Computed values

At the r2SCAN level, substitutional indium on the carbon site in C1 Mo2 (Pbcn) shows a Bader charge on In of -0.05 e, a magnetic moment on the In atom of 0 μ_B, an Ω_rel of 17.1 Å^3, a nearest In–Mo separation of 2.48 angstrom and a nearest In–C separation of 2.74 angstrom. At the r2SCAN level, Cd on Ga's site in CuAu-I ordered InGaAs2 (P-4m2) (In and Ga in alternate (001) planes (the real alloy is mostly random), charge -1, atom: In with 4 As at 2.59 to 2.64 Å, 4.2 Å from the defect) shows an In Bader charge q (ground state) of 0.70 e and a Bader charge difference Δq of In (defective minus pristine crystal) of -0.01 e. At the r2SCAN level, In_i diffusion in C1 Ta2 (P-3m1) shows a net Bader charge of the In atom in the transition state of -0.86 e, a magnetic moment of In at the transition state of 0 μ_B, a transition-state relaxation volume of 27.9 Å^3, a nearest indium-tantalum distance at the transition state of 2.42 angstrom and a nearest indium-carbon distance at the transition state of 3.14 angstrom. At the r2SCAN level, In on Ga's site next to interstitial Ga in β-Ga2O3 (C2/m) (charge +3, on the Ga site with 4 O at 1.84 to 1.87 Å and the Ga site with 6 O at 1.94 to 2.07 Å, atom: In with 6 O at 2.08 to 2.22 Å, part of the defect) shows an In Bader charge q (ground state) of 1.99 e.